formula & space group & system & functional & γ_surf [J/m2] \\
\hline
rock-salt dysprosium monoselenide & - & (110)-oriented surface, terminated by DySe over DySe & r²SCAN & 0.98 \\
Fe3SnGe & R-3m & (10-11) surface, ending in FeGe over Sn & r²SCAN & 1.21 \\